Simulation summary

* In4Sb2S9 in P-3c1, no. 165: r2SCAN electronic permittivity by r2SCAN 10.21
* SrCu4As2 in R-3m, slab: large: r2SCAN (remark: −0.07 eV and +0.54 eV on other faces) adsorption energy of H less that of CO by r2SCAN 0.61 eV
* Li2BaAl2O2N2 in P42/m, no. 84: r2SCAN volume 12 Å³ per atom
* TiZnGa2 intermetallic in P4/mmm, no. 123, H interstitial (H_i): BEEF-vdW (remark: in a cell of 8 atoms) binding energy of one added H atom -1.19 eV, volume that one added H atom takes up 4.3 Å³
* BaHfSe3 (barium hafnium selenide) in Pnma, no. 62: r²SCAN+rVV10 volume 27 Å³ per atom
* CuSeO4 in P-1, no. 2: r2SCAN calculated least direct gap 1.86 eV
* Ta3GaN in Cmcm: r2SCAN bulk modulus 246 GPa
* LiMgMo2N4 (lithium magnesium molybdenum nitride) in P-3m1, no. 164: r2SCAN density 6.05 g/cm³, energy above competing phases 20 meV/atom, cohesive energy 5.10 eV/atom, states at Fermi level 0.23 per eV per atom
* Ba3SrSc2Nb2O11 in P4/mmm, no. 123: r2SCAN volume 14 Å³ per atom
* Mo6AlSi (molybdenum aluminum silicide) in Pm-3, no. 200: r2SCAN formation energy -0.3 eV per atom
* ScRhSe in F-43m: r²SCAN with spin-orbit coupling inversion energy by r2SCAN (negative if inverted) -0.32 eV
* NaAgMgSiO4 in Pc, no. 7: r²SCAN+rVV10 density 4.07 g/cm³, energy above competing phases 34 meV/atom, cohesive energy 5.12 eV/atom